Computed values

With HISS, we obtain for C on Si's site with added F near the interface of SiO2 on the polar faces of 4H-SiC (0.8 Å into the 4H-SiC from interface 1, the Si face, (0001), of 4H-SiC against SiO2) (remark: one site in one model; one charge is only metastable; the same calculation in HSE06 missed its lab check) a Fermi level above the 4H-SiC VBM at which charge states 0 and -1 have equal formation energy of 4.66 eV.